DFT results

| Formula | Symmetry | Method | Remark | Electron band mass [m₀] |
|---|---|---|---|---|
| monoclinic ReCsN2F2 | C2/c, monoclinic | DFT (PBE) | doubtful | 0.50 |
| HfWO5 | Pm | DFT (PBEsol) | - | 0.62 |
| rhombohedral GaLu3O6 | R-3, rhombohedral | DFT (PBE) | - | 0.41 |
| monoclinic ordered GeS0.5Se0.5 | P21/m, monoclinic | DFT-LDA | - | 0.18 |